LDA predicts that Co2Ge2Hf [I4/mmm] has an electronic density of states near the Fermi level (within about 0.2 eV) of 0.642 states/eV per atom. PBEsol predicts that F2InMoO [P4/mmm] has an electronic density of states near the Fermi level (within about 0.2 eV) of 0.562 states/eV per atom. PBEsol+D3 predicts that Ga3AlNAs3 [Pmm2] has an electronic density of states near the Fermi level (within about 0.2 eV) of 0.032 states/eV per atom. PBEsol predicts that HfNi4S4 [I-42m] (-0.5% biaxial strain in the (110) plane) has an electronic density of states near the Fermi level (within about 0.2 eV) of 0.808 states/eV per atom, a strain energy of 0.361 meV per atom and a mean in-plane normal stress in the tension-positive convention of -0.733 GPa. PBEsol gives BaO6Ru2Sr [Imm2] an electronic density of states near the Fermi level (within about 0.2 eV) of 0.509 states/eV per atom, a spin polarization ratio near the Fermi energy of -7.20 % and a maximum site-projected spin moment of 1.145 Bohr magnetons. r2SCAN gives ZrTe3 [P4/mmm] (remark: doubtful) an electronic density of states near the Fermi level (within about 0.2 eV) of 0.955 states/eV per atom and an average Fermi velocity of 4.367 10⁵ m/s. PBEsol predicts that CoGa5Sc [P4/mmm] has an electronic density of states near the Fermi level (within about 0.2 eV) of 0.286 states/eV per atom. PBEsol predicts that L10 RhV (strained +2.25% in shear between [110] and [001]) has an electronic density of states near the Fermi level (within about 0.2 eV) of 1.077 states/eV per atom, an average Fermi velocity of 4.416 10⁵ m/s, a strain energy of 2.949 meV per atom and a τ of 3.104 GPa. r2SCAN predicts that PdPt5 [C2/m] (uniaxial [010] strain of -2.25%, laterally clamped) has an electronic density of states near the Fermi level (within about 0.2 eV) of 1.647 states/eV per atom, a strain energy of 9.233 meV per atom and a tension-positive uniaxial stress of -9.450 GPa. r2SCAN predicts that AgGa4Ni [P4/mmm] has an electronic density of states near the Fermi level (within about 0.2 eV) of 0.340 states/eV per atom. r2SCAN predicts that Pt2TaTi5 [P-4m2] (using the TaTi5Fe2 cell parameters) has an electronic density of states near the Fermi level (within about 0.2 eV) of 0.855 states/eV per atom, an arithmetic mean of the Voigt and Reuss shear moduli of 93.99 GPa, a VRH-averaged elastic modulus E of 249.8 GPa, an elastic tensor component C11 of 419.5 GPa, an elastic tensor component C12 of 187.2 GPa and an elastic tensor component C13 of 150.8 GPa. r2SCAN gives Au2In2Sn [P3m1] (remark: doubtful) an electronic density of states near the Fermi level (within about 0.2 eV) of 0.431 states/eV per atom. GFN1-xTB (tight binding) predicts that MoS4Se2W2 [P-3m1] has an electronic density of states near the Fermi level (within about 0.2 eV) of 0.428 states/eV per atom. r2SCAN predicts that Al6IrNiPt2 [P3m1] has an electronic density of states near the Fermi level (within about 0.2 eV) of 0.274 states/eV per atom. r2SCAN predicts that CsCl-type AlRu (+1.6% equibiaxial strain in (110), other strain components zero) has an electronic density of states near the Fermi level (within about 0.2 eV) of 0.784 states/eV per atom, an average Fermi velocity of 5.641 10⁵ m/s, a strain energy of 10.74 meV per atom and a mean in-plane normal stress in the tension-positive convention of 7.725 GPa. r2SCAN predicts that CoV8 [I4/mmm] has an electronic density of states near the Fermi level (within about 0.2 eV) of 1.105 states/eV per atom. SOGGA predicts that FeZnPb2O6 [R3] has an electronic density of states near the Fermi level (within about 0.2 eV) of 0.247 states/eV per atom, a spin polarization ratio near the Fermi energy of -38.17 % and a maximum site-projected spin moment of 3.701 Bohr magnetons. rMS-RPBEl gives CuNi4Pt3 [I4/mmm] (P = 5 GPa) an electronic density of states near the Fermi level (within about 0.2 eV) of 1.179 states/eV per atom, a spin polarization ratio near the Fermi energy of -62.20 % and a maximum site-projected spin moment of 0.754 Bohr magnetons. HISS+SOC gives NbTi [Pmmn] an electronic density of states near the Fermi level (within about 0.2 eV) of 1.108 states/eV per atom. PBEsol+SOC gives Mn2VS4 [C2/m] an electronic density of states near the Fermi level (within about 0.2 eV) of 0.747 states/eV per atom, a maximum site-projected spin moment of 2.108 Bohr magnetons and a maximum absolute site-resolved orbital moment m_orb of 0.026 Bohr magnetons. r2SCAN gives Cr3Si-type PtV3 (uniaxial strain ∥ [111]: -3%) an electronic density of states near the Fermi level (within about 0.2 eV) of 1.332 states/eV per atom, a strain energy of 9.319 meV per atom and a tension-positive uniaxial stress of -7.472 GPa. vdW-DF-cx gives CuO2Zn [P3m1] (uniaxial strain ∥ [1-100]: -2%) an electronic density of states near the Fermi level (within about 0.2 eV) of 0.682 states/eV per atom, an average Fermi velocity of 2.166 10⁵ m/s, a strain energy of 0.793 meV per atom and a tension-positive uniaxial stress of -1.451 GPa. PBEsol+SOC gives HfPo [Fm-3m] an electronic density of states near the Fermi level (within about 0.2 eV) of 1.056 states/eV per atom and a relative energy E_rel vs. the NiAs-type polymorph of 468.9 meV per atom. SCAN gives AgAl6Co2Cu [P3m1] (P = 3 GPa) an electronic density of states near the Fermi level (within about 0.2 eV) of 0.334 states/eV per atom. r2SCAN predicts that Ti2NbWC3 [Cm] (+2.4% biaxial strain in the (001) plane, other dimensions held) (remark: doubtful: the average over energy may be far from the value at the Fermi level itself, and can even change the other way) has an electronic density of states near the Fermi level (within about 0.2 eV) of 0.402 states/eV per atom. LDA gives CoNiSi2 [P21/m] an electronic density of states near the Fermi level (within about 0.2 eV) of 0.379 states/eV per atom, a spin polarization ratio near the Fermi energy of -26.37 % and a maximum site-projected spin moment of 0.337 Bohr magnetons. vdW-DF2 gives CoGeIn [P4/nmm] an electronic density of states near the Fermi level (within about 0.2 eV) of 0.422 states/eV per atom, a spin polarization ratio near the Fermi energy of 9.64 %, a maximum site-projected spin moment of 0.579 Bohr magnetons, a magnetocrystalline anisotropy energy (positive for an easy axis) of 0.031 meV per atom, a magnetocrystalline anisotropy energy density (positive for an easy axis) of 0.311 MJ/m³ and a μ_orb of the most magnetic element of 0.043 Bohr magnetons. r2SCAN+SOC gives AgCu2In5 [Cm] (-2.4% equibiaxial strain in (001), other strain components zero) (remark: doubtful: the k-mesh, or the interpolation on it, may be too coarse) an electronic density of states near the Fermi level (within about 0.2 eV) of 0.301 states/eV per atom. r2SCAN+SOC predicts that HfCoGa2 [Cmcm] has an electronic density of states near the Fermi level (within about 0.2 eV) of 0.420 states/eV per atom. LAK gives GaNi2Ti [P4/mmm] ((001) in-plane biaxial strain of -1.6%) an electronic density of states near the Fermi level (within about 0.2 eV) of 0.718 states/eV per atom and an average Fermi velocity of 3.288 10⁵ m/s. HSE03 gives body-centered cubic Ga [Im-3m] an electronic density of states near the Fermi level (within about 0.2 eV) of 0.354 states/eV per atom and an average Fermi velocity of 18.77 10⁵ m/s. HSE06 gives CoPt3Pd4 [C2/m] (on the lattice of CoPt3Ni4) an electronic density of states near the Fermi level (within about 0.2 eV) of 0.498 states/eV per atom, a spin polarization ratio near the Fermi energy of -26.51 % and a maximum site-projected spin moment of 2.377 Bohr magnetons.